Computed values

r2SCAN+rVV10 run on monoclinic C10H18OS4 (P2_1) finished: energy of formation = -0.15 eV per atom
r2SCAN+U run on NiSc2TiO6 (R3) finished: energy of formation = -3.19 eV per atom